Task: estimate the r2SCAN+rVV10//rev-vdW-DF2 result for CH<sub>2</sub>NH<sub>2</sub>(ads) → CH<sub>2</sub>NH(ads) + H(ads) on RhAl(110) with mixed Al/Rh termination (remark: the same calculation in rev-vdW-DF2 missed its lab check).
Answer: E<sub>TS</sub> − E<sub>IS</sub>, with the adsorbed reactant as initial state 1.02 eV